Simulation summary

Th2LaB2C3 (P2/m, #10); r²SCAN+rVV10; formation energy -0.4 eV per atom
RhOsSrP2 (P3221, #154); r²SCAN; formation energy -0.9 eV per atom
orthorhombic perovskite ZrPbO3 (Pbam, #55); r²SCAN; formation energy -2.7 eV per atom
antifluorite Mg2Ge (Fm-3m, #225); r²SCAN; formation energy -0.4 eV per atom [experiment: formation enthalpy -115.2 kJ/mol, or -0.398 eV/atom (cubic, 298 K)]